Simulation summary

B2GP-PLYP-D3(BJ)//ωB97X-D3(BJ) run on gas-phase reaction e + RuCl3(NH2) → NH2⁺ + RuCl3 + 2e (remark: not checked against measurements) finished: thermodynamic threshold (T = 0 K) = 13.76 eV
ωB97M-V//ωB97X-D3(BJ) run on gas-phase EI fragmentation pathway MoBr4 + e⁻ → MoBr3 + Br⁺ + 2e⁻ (remark: not checked against measurements) finished: thermodynamic threshold (T = 0 K) = 14.36 eV
B2GP-PLYP-D3(BJ)//ωB97X-D3(BJ) run on the gas-phase dissociative electron attachment e⁻ + AsCl2(NHMe) → AsCl2 + NHMe⁻ (remark: not checked against measurements) finished: thermodynamic threshold (T = 0 K) = 2.43 eV
ωB97M-V//ωB97X-D3(BJ) run on the gas-phase dissociative electron attachment e⁻ + Sb(NH2)3 → Sb(NH2)2⁻ + NH2 (remark: not checked against measurements) finished: thermodynamic threshold (T = 0 K) = 1.99 eV
PBE0-D3(BJ)//ωB97X-D3(BJ) run on gas-phase EI fragmentation pathway MoF4 + e⁻ → MoF3 + F⁺ + 2e⁻ (remark: not checked against measurements) finished: thermodynamic threshold (T = 0 K) = 21.87 eV
r2SCAN-D4//ωB97X-D3(BJ) run on gas-phase dissociative electron attachment e⁻ + MgH(NMe2) → MgH + NMe2⁻ (remark: not checked against measurements) finished: thermodynamic threshold (T = 0 K) = 2.22 eV
PBE0-D3(BJ)//ωB97X-D3(BJ) run on the gas-phase dissociative electron attachment e⁻ + C4F10 → CF3CFCF2CF3 + F⁻, parent molecule: decafluorobutane (remark: not checked against measurements) finished: thermodynamic threshold (T = 0 K) = 1.48 eV
CCSD(T)//ωB97X-D3(BJ) run on reaction SiHBr2(g) + e⁻ → SiBr2(g) + H⁻(g) (remark: not checked against measurements) finished: thermodynamic threshold (T = 0 K) = 1.29 eV
r2SCAN-D4//ωB97X-D3(BJ) run on gas-phase dissociative ionization e⁻ + SiMeI3 → SiMeI2 + I⁺ + 2 e⁻ (remark: not checked against measurements) finished: thermodynamic threshold (T = 0 K) = 13.30 eV
r2SCAN-D4//ωB97X-D3(BJ) run on reaction NH2(g) + e⁻ → NH(g) + H⁻(g) (remark: not checked against measurements) finished: thermodynamic threshold (T = 0 K) = 3.28 eV
PBE0-D3(BJ)//ωB97X-D3(BJ) run on gas-phase dissociative electron attachment e⁻ + AcOMe → CH3OCO⁻ + CH3, parent molecule: methyl acetate (remark: not checked against measurements) finished: thermodynamic threshold (T = 0 K) = 2.84 eV
r2SCAN-D4//ωB97X-D3(BJ) run on electron-capture-induced dissociation of vapor-phase Cu(C2H4) into C2H4 and Cu⁻ (remark: not checked against measurements) finished: thermodynamic threshold (T = 0 K) = -0.79 eV